Computed values

an isolated pair of neutral B and W atoms, lowest electronic state found, relative to the separate atoms by scalar-relativistic MP2 (remark: not checked against measurements; lacks spin-orbit coupling, which matters here) → interaction energy (1.3 Å apart) 6.282 eV, interaction energy (1.4 Å apart) 2.155 eV, interaction energy (1.5 Å apart) -0.387 eV, interaction energy (1.6 Å apart) -1.621 eV, interaction energy (1.8 Å apart) -2.915 eV
amorphous In-Ga mixed oxide with a molar In-to-Ga ratio of 1:1, O atom (bonded to 4 In at 2.09 to 2.27 Å), defect-free, quenched sample 4 by r2SCAN with semicore states (remark: such values missed their lab check; a learned potential made the glass) → quadrupole coupling C_Q of ¹⁷O -2.19 MHz